Q: What does DD-RSH-CAM give for a hafnium dopant on a magnesium site (Hf_{Mg}) in MgZnSe2 (P-4m2) (alloy with an ordered atomic arrangement)?
A: The Hf–Se nearest-neighbour bond length for charge -1 is 2.59 angstrom and the displacement of Hf from the lattice site in charge state -1 is 0.44 angstrom.

Q: What does DD-RSH-CAM give for a hafnium dopant on an antimony site (Hf_{Sb}) in orthorhombic antimony selenide (Pnma) (Wyckoff position 4c, coordinated by 5 Se at an average distance of 2.84 Å)?
A: The Hf–Se nearest-neighbour bond length for charge +1 is 2.66 angstrom, the displacement of Hf from the lattice site in charge state +1 is 0.24 angstrom, the Hf–Se nearest-neighbour bond length for charge -1 is 2.74 angstrom and the displacement of Hf from the lattice site in charge state -1 is 0.42 angstrom.